## PtTe2 contact to MoSe2 monolayer
r2SCAN+rVV10 with HSE06 band edges results
remark: this method failed a lab check: a barrier's change between two contacts, against spectra
electron barrier: 0.628 eV
hole barrier: 1.18 eV

## Cmcm TiSi2(021) on Pbca ZnAs(100)
r2SCAN+rVV10 results
shortest distance across: 2.32 Å
interface dipole: -0.0482 eV

## hexagonal WN(0001)/tetragonal Zr3GeO8(101) interface
r2SCAN+rVV10 with HSE06 band edges results
remark: this method failed a lab check: a barrier's change between two metals on one substrate
electron barrier: 1.57 eV
hole barrier: 4.14 eV

## cubic ZrRh3(100)/TaN(11-20) [P-62m] interface
r2SCAN+rVV10 results
shortest distance across: 2.03 Å